manganese phosphorus trisulfide (space group R-3) | PBEsol+U | highest LO frequency of the IR-active modes: 588 cm⁻¹
RbHTeOF4 (space group C2/c) | r2SCAN | Fröhlich coupling constant α for electrons: 7.23 | mean longitudinal optical phonon energy: 36 meV
FeTi4(PO4)6 (space group P-1) | HSE06 | electronic part of the relative permittivity (ε_el): 3.35 | refractive index (RI): 1.83 | n_max − n_min: 0.022 | sub-bandgap reflectance: 0.086 | α_e: 46.2 Å³ per formula unit
In6MoO12 (space group R-3), p-type carriers | r2SCAN + SOC (remark: The holes are so heavy that they may hop rather than move in bands, which the calculation assumes) | Seebeck coefficient at room temperature and a carrier concentration of 1e+18 cm⁻³: 760 μV/K | Seebeck coefficient at room temperature and a carrier concentration of 1e+19 cm⁻³: 561 μV/K | Seebeck coefficient at room temperature and a carrier concentration of 1e+20 cm⁻³: 363 μV/K | Seebeck coefficient at room temperature and a carrier concentration of 1e+21 cm⁻³: 170 μV/K
AgMgF6 (space group P-1), at 300 K | r2SCAN | frequency ω at which the normalized cumulative κ_L of 100 nm grains reaches 50%: 72 cm⁻¹ | frequency ω at which the normalized cumulative κ_L of 100 nm grains reaches 90%: 220 cm⁻¹
Tl2NpO4 (space group I4/mmm) | r2SCAN (remark: has imaginary modes) | largest imaginary phonon frequency: -92 cm⁻¹ | highest phonon frequency ω_max: 762 cm⁻¹ | highest zone-centre LO frequency: 741 cm⁻¹
BaYCuTe3 (space group Cmcm) | r2SCAN+rVV10 | heat of formation: -1.48 eV per atom
ordered Ba0.5Sr0.5MoO4 (space group I-4m2) | r2SCAN | √⟨u²⟩ per Cartesian component for Ba at 298 K: 0.110 angstrom | √⟨u²⟩ per Cartesian component for Sr at 298 K: 0.115 angstrom | √⟨u²⟩ per Cartesian component for Mo at 298 K: 0.108 angstrom | √⟨u²⟩ per Cartesian component for O at 298 K: 0.150 angstrom